Simulation summary

With WC, we obtain for SnPdHf in P6_3mc, no. 186 a near-Fermi-level density of states (DOS, window half-width ≈ 0.4 eV) of 0.248 states/eV per atom.

Calculations on a nanosheet of Y2GeCl2 in R-3m, no. 166 (2-layer stack) with r2SCAN+D3(BJ) yield an EA of 4.07 eV.

Calculations on Zr substituting for Nb (next to 12 Co, 1 Nb and 3 W) in TaNb2WCo8 in P3m1 (1 in 6) with BEEF-vdW (remark: doubtful: it includes the strain energy of another functional's geometry) yield a substitution energy of -0.21 eV.

With DFT-LDA, we obtain for Pt4Rb2Se3S3 in P1, no. 1 (remark: doubtful: it includes the strain energy of another functional's geometry) a mixing energy relative to RbPt2Se3 and RbPt2S3 in the R-3m structure of 2.433 meV/atom.

Calculations on a Cd substitutional on Cu (site 1 of 2) in famatinite-type Cu3AsSe4 (doped with 6.67% cadmium) with DFT (PBEsol) (remark: doubtful: the average over energy may be far from the value at the Fermi level itself, and can even change the other way) yield a near-Fermi-level density of states (DOS, window half-width ≈ 0.4 eV) of 0.385 states/eV per atom.

Calculations on BiTl2ScS4 in P2/m, no. 10 with revTPSS yield a computed largest energy gap near the Fermi level of 0.593 eV and a computed HOMO-LUMO gap of 0.593 eV.

With MS1, we obtain for MnNi3Te2Se2 in Cmm2 (remark: doubtful: it includes the strain energy of another functional's geometry) a mixing energy relative to MnNi3Se4 and MnNi3Te4 in the P-43m structure of 24.08 meV/atom.

Calculations on the (10-10) facet of Sn3Mg6Ba2 in P-62m, no. 189 (t_film = 22.7 Å) with DFT (PBEsol) yield an electron work function of 3.14 eV.

Calculations on a Ge substitutional on O in AgNCO in P2_1/m, no. 11 (1-in-8 replacement) with DFT-LDA (remark: doubtful: differences from other cells or methods may come from unequal k-meshes, smearings or other settings) yield a maximum local spin moment of 0.635 μ_B.

With HSE06 hybrid DFT, we obtain for a (101) film of Ti5Sb3 (about 7 Å thick, with Nb for the outermost Ti) a near-Fermi-level density of states (DOS, window half-width ≈ 0.2 eV) of 0.463 states/eV per atom.

With r2SCAN+rVV10, we obtain for a Cu substitutional on Hf in cubic trihafnium tetranitride (1-in-12 replacement) a substitution energy of 7.97 eV.

With r2SCAN meta-GGA, we obtain for Y2NiZn in Fm-3m a unit-cell parameter a of 6.927 Å, a density of 6.033 g/cm^3, an average nearest-neighbor distance of 2.999 Å and a min. internuclear distance of 2.999 Å.